compound	symmetry	system	theory	electron affinity χ [eV]
MoSeTe	Pnnm, #58	two-dimensional (2D) nanosheet, 3 layers thick	LDA	4.21
F8SrY2(0 0 1) surface	C2, #5	film 5.1 angstroms in thickness	HSE12	1.06
LiNbO6W(1 0 0) surface	P-421m, #113	film 4.7 angstroms in thickness	r2SCAN+rVV10	4.04
BeBr4Cu2(1 0 0) surface	I-42m, #121	film 8.4 angstroms in thickness	HSE06	2.86
CdZnO2	Cmc21	(010) surface, 12.6 Å film	r2SCAN	5.19
ordered Cd0.5Zn0.5S(1 0 0) surface	P-4m2, #115	film 5.9 angstroms in thickness	LDA	3.87
As3BGa4Sb2(11-20) surface	R3m, #160	film 4.0 angstroms in thickness	r2SCAN	3.76
Ca5MgS6	C2/m	(010) surface, 17.7 Å film	HSE12s	1.61
AsGa3InSb3(11-20) surface	R3m, #160	film 6.5 angstroms in thickness	r2SCAN	4.53
MgPb3S2Se2	R-3m	(10-10) surface, 4.7 Å film	AM05	3.03
AcHO2(1 0 0) surface	P21/m, #11	film 8.7 angstroms in thickness	HSE06	1.11
Br2Cl4K2S(1 0 1) surface	I4/m, #87	film 17.0 angstroms in thickness	r2SCAN	4.48
Ba2CaS3	Immm	(100) surface, 6.4 Å film	TASK	0.80
Pb3SnS2Se2	P4/mmm	(110) surface, 11.9 Å film	PBEsol	3.42
SrTa2O6	C2/m	(010) surface, 7.7 Å film	HSE06	2.08
Mg2CdZnSe4	Cm	(010) surface, 8.3 Å film	r2SCAN+D3(BJ)	3.59
Cd2Hg2STe3(11-20) surface	R3m, #160	film 6.7 angstroms in thickness	PBEsol+D3(BJ)	3.89
Ge6TeSe5	Cm	(010) surface, 17.8 Å film	PBEsol	4.22
Li3NbO4	Pmn21	(110) surface, 8.5 Å film	mBEEF	1.14
Se3SrZr(0 1 0) surface	Pnma, #62	film 5.9 angstroms in thickness	HISS	4.12
HfPtSe6Sn	-	Sb incorporated on the Sn sublattice (SbSn) in a sheet, sublattice concentration 1/4	HSE06	5.27
KTlO2	R-3m	(11-20) surface, 3.4 Å film	HSE06	2.34
MoReS2Te2(1 1 0) surface	Imm2, #44	film 10.0 angstroms in thickness	LDA	4.65
CoPSe	Pca21	(100) surface, 11.0 Å film	HSE06	4.55